Calculated properties

Task: estimate the ωB97M-V/SMD//B3LYP-D4 result for the wet-etch step in which aqueous HF2⁻ breaks the Sn-O bond of the SnO2 cluster model Sn(OH)3-OSn(OH)3 (pathway other than the lowest located, new ligand first coordinates at the metal center, 4 additional waters treated explicitly, 1 molar etchant) (remark: this method missed its lab check; the metal has fewer neighbors than in many solids, so may react far more easily than its film; the metal may hold too few waters; ωB97M-V's barriers on metals are below measured ones; forms with a further bridge, which can be much lower, were left out).
Answer: Gibbs free energy of activation ΔG‡ at 25 °C for the greatest climb from the reactants or any previously reached minimum 56.5 kJ/mol

Q: What does PBE0-D3(BJ)/SMD//B3LYP-D4 give for the aqueous cleavage of the Ge-Si bond of GeH2(SiH3)-SiH3 (a cluster model of SiGe) by water (6 further explicit waters, in pure water, direct path with no adduct) (remark: this method missed its lab check; rough, as its top isn't a saddle; ωB97M-V's barriers for Ge and SiGe are far above those from measured etch rates)?
A: The Gibbs free energy of activation ΔG‡ at 25 °C for the greatest climb from the reactants or any previously reached minimum is 186.6 kJ/mol and the log₁₀(k_TST/s⁻¹) per bond (pure H₂O, 25 °C) is -19.9.